{"formula": "Rb2TiSb2Se6", "sg": "C2/m", "xc": "r2SCAN+rVV10", "effective mass of electrons [m_0]": 2.80}
{"formula": "tetragonal Zr₂FeIr₉ intermetallic", "sg": "P4/mmm, #123", "xc": "r2SCAN meta-GGA", "on-site magnetic moment m_Fe [μB]": 3.27}
{"formula": "triclinic C₁₇H₁₅NO", "sg": "P1̄, #2", "xc": "r2SCAN+rVV10", "mean Bader atomic volume of carbon [Å^3]": 10.3, "mean Bader atomic volume of hydrogen [Å^3]": 6.2, "mean Bader atomic volume of oxygen [Å^3]": 17.9, "mean Bader atomic volume of nitrogen [Å^3]": 13.2}
{"formula": "tetragonal copper manganese sulfide (Cu₄MnS₄)", "sg": "I4̄2m, #121", "xc": "r2SCAN meta-GGA", "elastic constant C11 [GPa]": 119, "elastic constant C12 [GPa]": 61.3, "elastic constant C13 [GPa]": 65.3, "elastic constant C33 [GPa]": 114, "elastic constant C44 [GPa]": 36.3, "elastic constant C66 [GPa]": 43.2}
{"formula": "orthorhombic Nb₂PdPt intermetallic", "sg": "Cmmm, #65", "xc": "r2SCAN meta-GGA", "shear modulus [GPa]": 99.5, "E-modulus [GPa]": 261, "negative ratio of transverse to axial strain": 0.31, "density [g/cm^3]": 12.5, "bulk modulus under hydrostatic loading [GPa]": 227, "universal elastic anisotropy index": 1.6}
{"formula": "monoclinic Sc₅O₅N", "sg": "C2/m, #12", "xc": "r2SCAN meta-GGA", "first-neighbor distance r(Sc–O) [Å]": 2.10, "first-neighbor distance r(Sc–N) [Å]": 2.16}
{"formula": "Ti3Pd4", "sg": "R-3", "xc": "r2SCAN meta-GGA", "mean atomic volume [Å³ per atom]": 15.5}
{"formula": "AlCmO3", "sg": "R-3c", "xc": "r2SCAN meta-GGA", "occupation n_2p per O atom": 5.0, "occupied O 2p band center relative to the valence band maximum [eV]": -2.96}
{"formula": "orthorhombic LaCoSn₂ intermetallic", "sg": "Cmcm, #63", "xc": "r2SCAN meta-GGA", "electronic density of states at the Fermi level N(EF) [per eV per atom]": 0.41}
{"formula": "tetragonal ordered GeTe₀.₈Se₀.₂", "sg": "I4/mmm, #139", "xc": "r2SCAN meta-GGA", "r2SCAN band gap without spin-orbit coupling [eV]": 0.08}
{"formula": "ScHBr2", "sg": "R3m", "xc": "r2SCAN+rVV10", "electron effective mass in the ab plane [m_0]": 2.3, "electron effective mass along c [m_0]": 1.1}
{"formula": "Ba2Pd2Au15", "sg": "R-3m", "xc": "r2SCAN meta-GGA", "electronic density of states at the Fermi level N(EF) [per eV per atom]": 0.28}
{"formula": "tetragonal calcium cobalt iridium boride (CaCoIrB₂)", "sg": "I4̄m2, #119", "xc": "r2SCAN meta-GGA", "average Ca Bader charge [e]": 1.44, "average Co Bader charge [e]": 0.01, "average Ir Bader charge [e]": -1.00, "average B Bader charge [e]": -0.23}
{"formula": "Co2(SeO3)F2", "sg": "Pnma", "xc": "r2SCAN+U", "effective mass of electrons [m_0]": 21.00}
{"formula": "Pd6In2As", "sg": "P-62m", "xc": "r2SCAN meta-GGA", "first-neighbor distance r(Pd–As) [Å]": 2.48, "first-neighbor distance r(Pd–In) [Å]": 2.68}
{"formula": "orthorhombic strontium zinc arsenide (Sr₂ZnAs₂)", "sg": "Ibam, #72", "xc": "r2SCAN+rVV10", "hull distance [meV/atom]": 0.0, "atomization energy per atom [eV atom⁻¹]": 3.50, "density [g/cm^3]": 4.88}